Simulation summary

compound & system & theory & remark & result \\
\hline
Sb occupying a single Al vacancy 5.5 Å below the γ-TiAl(110) surface with Al termination & Miller indices in the 4-atom cell setting & RPBE on rescaled rev-vdW-DF2 geometries & the same calculation in rev-vdW-DF2 missed its lab check on pure metals & substitution energy (Sb taken from gaseous SbH3 minus 3/2 H2, Al returned to solid Al) -0.62 eV \\
Ir substituting for one Mo atom at a depth of 1.1 Å in Si-terminated tetragonal MoSi2(112) & - & RPBE on rescaled rev-vdW-DF2 geometries & the same calculation in rev-vdW-DF2 missed its lab check on pure metals & substitution energy (Ir taken from solid Ir, Mo returned to solid Mo) -0.20 eV; segregation energy (from the like site 5.0 Å deep, negative if this site is favored) -0.63 eV \\
substitutional In at the Cu site 1.0 Å below the Al-terminated θ-CuAl2(001) surface & In shifts off the site during geometry optimization & r²SCAN+rVV10 on rescaled rev-vdW-DF2 geometries & the same calculation in rev-vdW-DF2 missed its lab check on pure metals & substitution energy (In taken from gaseous InH3 minus 3/2 H2, Cu returned to solid Cu) -1.20 eV; segregation energy (from the like site 3.5 Å deep, negative if this site is favored) -1.32 eV \\
substitutional tungsten impurity on a host site 0.8 Å below the stepped (10-15) face of ruthenium & - & RPBE on rescaled rev-vdW-DF2 geometries & the same calculation in rev-vdW-DF2 missed its lab check on pure metals & substitution energy (W taken from solid W, Ru returned to solid Ru) -0.23 eV; segregation energy (from the like site 3.9 Å deep, negative if this site is favored) 0.11 eV \\
Sb_Ti substitutional defect in amorphous Ti42C17N41 & average over sites & RPBE on r²SCAN geometries & not checked against measurements; a learned potential made the glass & substitution energy (against bulk Sb and bulk Ti) 5.70 eV \\
iodine incorporated at one Si lattice site 0.5 Å beneath the Si-terminated (112) surface of WSi2 (tetragonal) & I shifts off the site during geometry optimization & r²SCAN+rVV10 on rescaled rev-vdW-DF2 geometries & the same calculation in rev-vdW-DF2 missed its lab check on pure metals & substitution energy (I taken from gaseous HI minus ½ H2, Si returned to solid Si) -0.72 eV; segregation energy (from the like site 4.4 Å deep, negative if this site is favored) -5.29 eV \\
single Si-for-Ni substitution (site depth 4.4 Å) in Ni-terminated δ-Ni2Si(100) & c > a > b cell setting & RPBE on rescaled rev-vdW-DF2 geometries & the same calculation in rev-vdW-DF2 missed its lab check on pure metals; the clean slab may be magnetic & substitution energy (Si taken from solid Si, Ni returned to ferromagnetic solid Ni) 1.43 eV \\
ferromagnetic Co(0001) slab with one Ga-for-Co substitution 4.0 Å below the surface & - & r²SCAN+rVV10 on rescaled rev-vdW-DF2 geometries & the same calculation in rev-vdW-DF2 missed its lab check on pure metals & substitution energy (Ga taken from gaseous GaH3 minus 3/2 H2, Co returned to ferromagnetic solid Co) -1.80 eV \\
C substituting for one Si atom at a depth of 0.4 Å in Si-terminated NbSi2(10-12) & C shifts off the site during geometry optimization & rev-vdW-DF2 & this method missed its lab check on pure metals & substitution energy (C taken from gaseous CH4 minus 2 H2, Si returned to solid Si) 2.91 eV; segregation energy (from the like site 4.1 Å deep, negative if this site is favored) -1.26 eV \\
W_Ti substitutional defect in amorphous TiSi & average over sites & r²SCAN & not checked against measurements; a learned potential made the glass & substitution energy (against bulk W and bulk Ti) 1.26 eV \\
F in place of one W atom 4.6 Å below the W(100) surface & F relaxes off the site & RPBE on rescaled rev-vdW-DF2 geometries & the same calculation in rev-vdW-DF2 missed its lab check on pure metals & substitution energy (F taken from gaseous HF minus ½ H2, W returned to solid W) 5.36 eV \\
substitutional Ni at the Al site 4.3 Å below the Al/Rh-terminated RhAl(110) surface & - & BEEF-vdW on rescaled rev-vdW-DF2 geometries & the same calculation in rev-vdW-DF2 missed its lab check on pure metals & substitution energy (Ni taken from ferromagnetic solid Ni, Al returned to solid Al) 2.08 eV \\